Simulation summary

Hf2PbBaO6 (P4/mmm), at 7.5 GPa | DFT (PBEsol) | volume per atom 14 Å³/atom
SnPdCu2 (F-43m), on the lattice of Cu2NiSn | DFT (PBEsol) | nearest-neighbor distance averaged over all atoms 2.585 Å | mean distance d_avg of the 8 nearest atoms from the Pd site 2.585 Å
WHfS3Se (P3m1) | r2SCAN meta-GGA | DOS near E_F (about ±0.2 eV) 0.092 states/eV per atom
GeNb3C3Sn (Pm) | PET-MAD-S 1.6 (machine-learned potential) (remark: without LO-TO splitting) | highest optical phonon frequency at Γ 734 cm-1
strontium aluminum niobate (P4/mmm) | r2SCAN meta-GGA | formation energy from the elements -3.3 eV/atom
Co3FeAg4O8 (R-3m) | PBE+U | largest on-site spin moment 4.270 μ_B
ordered NbAs0.25P0.75 (C2), +0.8% biaxial strain in the (001) plane | DFT (PBEsol) | maximum first-shell As–neighbour separation r_max 2.582 Å | perpendicular strain ε_⊥ along the (001) normal -0.326 %
CsBi (P21/c), +4.5% shear strain between [001] and [010] | PBE+D3(BJ) (remark: doubtful: the cell may not be fully relaxed) | theoretical E_g (direct) 0.299 eV
Ge2Bi2SeSTe3 (Cm) | DFT (PBEsol) | volume per atom 29 Å³/atom
BiTlK2Cl6 (Fm-3m) | AM05 | conduction-band effective mass 0.29 m₀
YbC6 (P6_3/mmc), -0.75% biaxial strain in the (0001) plane | PBE+D4 | volume per atom 10 Å³/atom
Nb3TaAs2P2 (Pmm2), +1.2% uniaxial strain along [001] | DFT (PBEsol) | DOS near E_F (about ±0.2 eV) 0.170 states/eV per atom | energy difference ΔE with respect to the unstrained lattice 1.379 meV per atom | σ (uniaxial, tension positive) 2.271 GPa
Fe6GaSn (P-6m2), spins ferromagnetic | SCAN | DOS near E_F (about ±0.2 eV) 0.582 states/eV per atom | spin polarization near the Fermi level -25.17 % | largest on-site spin moment 2.515 μ_B
ZrHfBa2O6 (P4/mmm), -0.8% biaxial strain in the (110) plane | DFT (PBEsol) | min. optical phonon freq. at Γ (imag. as negative) 78.61 cm-1 | average high-frequency dielectric constant 4.831 | directionally averaged long-wavelength refractive index 2.198
AlIn2P3 (I-4m2) | GFN1-xTB (tight binding) | volume per atom 25 Å³/atom
Mg6S3Se2Te (Cm) | PET-OMAD-S (machine-learned potential) | bulk elastic modulus 48 GPa